Calculated properties

PdPt₃Ge₂Si₂ in Pm, No. 6 by GGA-PBEsol → avg. distance from Pt to its 10 NNs 2.700 Å, avg. distance from Pd to its 10 NNs 2.699 Å